formula; case; theory; remark; Bader atomic charge q(O) in the electronic ground state [e]; Bader charge on core-ionised O, counting the hole's positive charge [e]
fluorinated m-HfO2(001) with 7.6 bridging F/nm²; "surface O atom (bonded to H and 2 Hf; 0.1 Å below the adsorbate-free surface's top heavy atom) beside reacted HF (split into F (on Hf) and H (on O)), surface coverage 0.95 nm⁻²"; r2SCAN on r2SCAN+rVV10 geometries; "one of several forms of this termination; the surface is metastable, as it has a lower form; other products may be lower"; -1.31; -0.82